1. niobium monoselenide (P6_3/mmc, #194): HISS lowest optical phonon frequency at Γ (imaginary shown as negative) 142.6 cm^-1
2. BaMgC2O6 (R-3, #148): PET-OMat-S (machine-learned potential) lowest optical phonon frequency at Γ (imaginary shown as negative) 48.66 cm^-1
3. fergusonite lutetium niobate: GGA-PBEsol lowest optical phonon frequency at Γ (imaginary shown as negative) 110.5 cm^-1
4. palladium diselenide (P2_1/c, #14), -1% biaxial strain in the (001) plane: r2SCAN+rVV10 lowest optical phonon frequency at Γ (imaginary shown as negative) 79.52 cm^-1
5. Cs2SiClBr5 (I4mm, #107): r²SCAN lowest optical phonon frequency at Γ (imaginary shown as negative) 40.64 cm^-1
6. gallium antimonide, -1.5% biaxial strain in the (110) plane: r²SCAN lowest optical phonon frequency at Γ (imaginary shown as negative) 226.2 cm^-1, average κL at 300 K 38.89 W/(m K), Tr(κL)/3 at 300 K with zero isotopic mass variance 40.00 W/(m K) [expt.: unstrained GaSb (zincblende, F-43m): thermal conductivity = 0.35 W/(cm K) (300 K)]
7. Mg2LaPt2 (I4/mmm): PET-OMat-S (machine-learned potential) lowest optical phonon frequency at Γ (imaginary shown as negative) 70.94 cm^-1
8. Sn5SSe2Te2 (R3m, #160): GGA-PBEsol lowest optical phonon frequency at Γ (imaginary shown as negative) 13.55 cm^-1
9. chalcopyrite copper aluminum diselenide: r2SCAN+D3(BJ) lowest optical phonon frequency at Γ (imaginary shown as negative) 63.37 cm^-1, average κL at 300 K 6.465 W/(m K), κph(300 K) perpendicular to the c axis 6.293 W/(m K), c-axis lattice thermal conductivity at 300 K 6.811 W/(m K), Tr(κL)/3 at 300 K with zero isotopic mass variance 6.533 W/(m K)
10. RuIrGe2 (P4/mmm, #123): MACE-MPA-0 (machine-learned potential) lowest optical phonon frequency at Γ (imaginary shown as negative) 48.52 cm^-1
11. Mo3Ru (Immm): GGA-PBEsol lowest optical phonon frequency at Γ (imaginary shown as negative) 93.76 cm^-1
12. ordered SnS1.5Te0.5 (P-3m1, #164), +1% biaxial strain in the (0001) plane: SevenNet-0+D3(BJ) (machine-learned potential) lowest optical phonon frequency at Γ (imaginary shown as negative) 47.89 cm^-1
13. Li2PbGeS3Se (Cm, #8), +2% biaxial strain in the (010) plane: r²SCAN lowest optical phonon frequency at Γ (imaginary shown as negative) 15.81 cm^-1, orientationally averaged electronic relative permittivity εr,∞ 6.705, n∞ (orientational average) 2.590
14. Hg3SeTe2 (I-4m2, #119): BEEF-vdW lowest optical phonon frequency at Γ (imaginary shown as negative) 11.14 cm^-1
15. 2H-copper aluminum oxide (P6_3/mmc, #194), +1.6% biaxial strain in the (10-10) plane, other dimensions held: MACE-MPA-0 (machine-learned potential) lowest optical phonon frequency at Γ (imaginary shown as negative) 79.63 cm^-1
16. LaCu4In (F-43m, #216), +2% biaxial strain in the (001) plane: PET-OMat-S (machine-learned potential) lowest optical phonon frequency at Γ (imaginary shown as negative) 92.77 cm^-1
17. NbCo2 (Immm, #71): GGA-PBEsol lowest optical phonon frequency at Γ (imaginary shown as negative) 155.0 cm^-1
18. Ru2Ge (P-62m): GGA-PBEsol lowest optical phonon frequency at Γ (imaginary shown as negative) 61.69 cm^-1
19. Ba2SrO3 (Immm, #71), +1.5% uniaxial strain along [010]: r²SCAN lowest optical phonon frequency at Γ (imaginary shown as negative) 50.53 cm^-1, orientationally averaged electronic relative permittivity εr,∞ 3.786, n∞ (orientational average) 1.946
20. CsScS2 (P6_3/mmc, #194), -4.5% uniaxial strain along [1-100], other dimensions held: GGA-PBEsol lowest optical phonon frequency at Γ (imaginary shown as negative) 52.41 cm^-1
21. NaCaLuH6 (P-6, #174), -1.5% biaxial strain in the (0001) plane: GGA-PBEsol lowest optical phonon frequency at Γ (imaginary shown as negative) 52.44 cm^-1, orientationally averaged electronic relative permittivity εr,∞ 4.818, n∞ (orientational average) 2.195, double refraction (ne − no) 0.027
22. GeSi7 (P3m1): GGA-PBEsol lowest optical phonon frequency at Γ (imaginary shown as negative) 70.96 cm^-1, average κL at 300 K 56.82 W/(m K), κph(300 K) perpendicular to the c axis 67.74 W/(m K), c-axis lattice thermal conductivity at 300 K 34.98 W/(m K), Tr(κL)/3 at 300 K with zero isotopic mass variance 62.17 W/(m K)
23. LiCdPTe4 (I-4, #82), -2.4% uniaxial strain along [110]: optB88-vdW lowest optical phonon frequency at Γ (imaginary shown as negative) 25.26 cm^-1
24. TaVWRu (P4mm, #99), -4.5% uniaxial strain along [110]: GGA-PBEsol lowest optical phonon frequency at Γ (imaginary shown as negative) 106.7 cm^-1